DFT results

| Compound | Space group | Case | Method | Result |
|---|---|---|---|---|
| Li₂BeGe | F-43m, no. 216 | temperature: 300, mass of: Li, mass: 1.0 | Boltzmann equation in r²SCAN+rVV10, with Li's mass set to 1 | wave-like tunneling fraction of the lattice thermal conductivity at 300 K from the Boltzmann transport equation in r2SCAN with the mass of one element altered 1.52 %; 4-phonon to total scattering rate ratio τ_4ph⁻¹/τ_tot⁻¹ for heat-carrying modes with one element's mass rescaled (phonon BTE, r2SCAN, 300 K) 9.8 %; phonon MFP at 50% κ_L accumulation at 300 K from the r2SCAN BTE with the atomic mass of one element modified 54.7 nm; r2SCAN phonon thermal conductivity in the a direction at 300 K from Boltzmann transport theory with one element's mass artificially altered 13.54 W/m·K; r2SCAN lattice thermal conductivity κ_lat in the b direction at 300 K from the Boltzmann transport equation with one element's mass altered 13.54 W/m·K; c-axis lattice thermal conductivity at 300 K from the Boltzmann transport equation in r2SCAN with the atomic mass of one element altered 13.54 W/m·K |
| MgGa₄Al₃ | P4/mmm, no. 123 | - | DFT-r2SCAN | transport spin polarization (negative if minority spins dominate) 0.00 %; smallest principal plasma frequency 9.91 eV; maximum directional plasma frequency ω_p,max 10.91 eV; resistivity × mean free path (ρλ) 6.5 10⁻¹⁶ Ω m²; resistivity × electron MFP, best axis 6.2 10⁻¹⁶ Ω m²; resistivity scaling figure of merit ρ_0 × λ (worst axis) 7.3 10⁻¹⁶ Ω m² |
| OsAs₂P₂ | P2₁/c, no. 14 | - | DFT-r2SCAN | atomic volume 17 Å³ per atom |
| Mg₂Ni₃Ge | R-3m, no. 166 | - | DFT-PBEsol | electrical resistivity of a square nanowire 8 nm wide at 300 K 15.5 micro-ohm cm |